First-principles data

formula & space group & system & method & result \\
\hline
ordered BaHf$_{0.5}$Ti$_{0.5}$O$_3$ & P4/mmm, No. 123 & gap: HSE06, wavelength: 193, thickness: 500 & r2SCAN & calculated Kane energy at the minimum direct band gap 0.00 eV \\
NiSnO$_3$ & R-3, No. 148 & - & r2SCAN+U & calculated Kane energy at the minimum direct band gap 0.00 eV; calculated optical absorption edge minus bandgap 0.63 eV; optical anisotropy Δn (589 nm) 0.019; 589 nm refractive index 2.17 \\
ordered MoTe$_{1.5}$Se$_{0.5}$ & P3m1, No. 156 & - & r2SCAN & calculated Kane energy at the minimum direct band gap 0.10 eV \\
MgP$_2$ & Pna2$_1$, No. 33 & gap: HSE06, wavelength: 589, thickness: 500 & r2SCAN & calculated Kane energy at the minimum direct band gap 0.21 eV \\
Y$_2$MoO$_6$ & C2/c, No. 15 & - & r2SCAN & calculated Kane energy at the minimum direct band gap 0.00 eV \\
tetragonal CaTiO$_3$ & - & gap: HSE06, wavelength: 589, thickness: 500 & r2SCAN & calculated Kane energy at the minimum direct band gap 0.00 eV \\
Sc$_7$V$_9$O$_{24}$ & P1, No. 1 & - & r2SCAN+U & calculated Kane energy at the minimum direct band gap 0.01 eV; calculated optical absorption edge minus bandgap 0.17 eV; optical anisotropy Δn (589 nm) 0.068; 589 nm refractive index 2.22 \\
CuZnW2O8 & P-1 & - & r2SCAN+U & calculated Kane energy at the minimum direct band gap 0.03 eV; calculated optical absorption edge minus bandgap 0.32 eV; optical anisotropy Δn (589 nm) 0.521; 589 nm refractive index 2.70 \\
Bi$_6$TiO$_8$(PO$_4$)$_2$ & C2, No. 5 & - & r2SCAN & calculated Kane energy at the minimum direct band gap 0.05 eV \\
CaSn$_2$O$_5$ & Pbam, No. 55 & - & r2SCAN & calculated Kane energy at the minimum direct band gap 0.61 eV \\
Ca$_2$TiWO$_6$ & P2$_1$/c, No. 14 & gap: HSE06, wavelength: 470, thickness: 500 & r2SCAN+U & calculated Kane energy at the minimum direct band gap 0.01 eV \\
Ga$_2$TeS$_2$ & I4$_1$md, No. 109 & - & r2SCAN & calculated Kane energy at the minimum direct band gap 0.50 eV \\
Sr$_2$Ca$_2$Bi$_2$O & I4/mmm, No. 139 & gap: HSE06, wavelength: 248, thickness: 500 & r2SCAN & calculated Kane energy at the minimum direct band gap 4.70 eV \\
orthorhombic La$_2$CuO$_4$ & - & - & r2SCAN+U & calculated Kane energy at the minimum direct band gap 0.01 eV; calculated optical absorption edge minus bandgap 0.20 eV; optical anisotropy Δn (589 nm) 0.689; 589 nm refractive index 2.72 \\
Sr$_2$CuGaO$_3$S & P4/nmm, No. 129 & - & r2SCAN & calculated Kane energy at the minimum direct band gap 0.49 eV \\
ZrGe2O6 & P-31m & - & r2SCAN & calculated Kane energy at the minimum direct band gap 0.23 eV \\
NaCl-type ZnS & - & gap: HSE06, wavelength: 633, thickness: 500 & r2SCAN & calculated Kane energy at the minimum direct band gap 9.89 eV \\
BaAl$_2$O(BO$_3$)$_2$ & R32, No. 155 & gap: HSE06, wavelength: 420, thickness: 500 & r2SCAN & calculated Kane energy at the minimum direct band gap 0.41 eV \\
SiS$_2$ & Fdd2, No. 43 & gap: HSE06, wavelength: 589, thickness: 500 & r2SCAN & calculated Kane energy at the minimum direct band gap 0.04 eV \\
Cu$_3$Mo$_2$O$_9$ & Pnma, No. 62 & gap: HSE06, wavelength: 248, thickness: 500 & r2SCAN+U & calculated Kane energy at the minimum direct band gap 0.03 eV \\
ordered ZnSe$_{0.5}$S$_{0.5}$ & P-4m2, No. 115 & - & r2SCAN & calculated Kane energy at the minimum direct band gap 7.11 eV \\
CaMnO$_3$ & Pnma, No. 62 & - & r2SCAN & calculated Kane energy at the minimum direct band gap 0.04 eV \\
Sb4Se3S3 & Pmc21 & - & r2SCAN & calculated Kane energy at the minimum direct band gap 0.02 eV \\
Ca3PbS4 & Pmmm & gap: HSE06, wavelength: 589, thickness: 500 & r2SCAN & calculated Kane energy at the minimum direct band gap 4.93 eV \\